DFT results

compound; case; functional; remark; electric quadrupole interaction constant C_Q(⁶⁷Zn) [MHz]; EFG asymmetry parameter η
amorphous In-Zn-O with In:Zn = 1:3; "Zn atom (bonded to 4 O; to 5 O without the defect; 3.72 Å from the defect) at an O vacancy (charge +2; the missing O was bonded to 2 In and 2 Zn; nearest metals In at 2.2 Å, Zn at 2.5 Å, Zn at 2.5 Å, In at 2.7 Å and In at 3.2 Å)"; r²SCAN; "such values missed their lab check; a learned potential made the glass"; -13.0; 0.34